Calculated properties

orthorhombic Ti<sub>3</sub>VGe<sub>4</sub>Si<sub>4</sub> (space group Imm2, no. 44) by MACE-MPA-0 (machine-learned potential) (remark: without LO-TO splitting) -> top zone-centre optical mode 270 1/cm